DFT results

1. CdI2-type SiS₂: r2SCAN+D3(BJ) density 2.827 g/cm³, mean distance to the nearest neighbour 2.299 Å, lattice constant a 3.272 Å, lattice constant c 5.840 Å, mean distance from the S site to its 3 nearest neighbours 2.299 Å [measured: SiS2 (orthorhombic, Ibam): density = 2.02 g/cm³]
2. CoAgNi₄Al₈ [No. 10]: r2SCAN density 5.436 g/cm³, mean distance to the nearest neighbour 2.415 Å, lattice constant a 6.950 Å, lattice constant b 4.071 Å, lattice constant c 7.094 Å, β of the conventional cell 110.0 °